Cu native-oxide surrogate, Cu2O(100) with 5.6 bridging OH per square nanometer, reaction Ru(tmm)(CO)3 → Ru(tmm)(CO)2* + CO (Ru(tmm)(CO)3 = tricarbonyl(trimethylenemethane)ruthenium) at a full inhibitor layer of aniline (bound by aniline + OH* → C6H6N* + H2O; 4.2 per nm²), less one molecule per cell,, 1.43 nm² supercell by r2SCAN+rVV10 (remark: not checked against measurements) => reaction energy to the adsorbed products, relative to the separated reactants 1.01 eV, reaction energy including product desorption, relative to the separated reactants 1.47 eV
Ta(NH2)(HI)I2(ads) → Ta(NH2)I2(ads) + HI(ads) on ε-TaN(10-11) (N termination) by RPBE//rev-vdW-DF2 (remark: this method puts whole depositions too far uphill) => ΔE_rxn (species adsorbed separately) -0.67 eV
reaction MoHCp(CO)* → MoCp(CO)* + H* on Mo(110) by rev-vdW-DF2 (remark: this method puts whole depositions too far uphill; close to its periodic image, so may depend on the cell's size) => ΔE_rxn (species adsorbed separately) 0.10 eV
hydroxylated monoclinic ZrO2 (-111) surface with a bridging OH density of 4.5 nm⁻², reaction OH* + EtOH → OEt* + H2O (EtOH = ethanol), 1.33 nm² supercell by r2SCAN+rVV10 (remark: not checked against measurements) => reaction energy to the adsorbed products, relative to the separated reactants -1.43 eV, reaction energy including product desorption, relative to the separated reactants -0.10 eV, desorption energy of the gaseous by-product 1.33 eV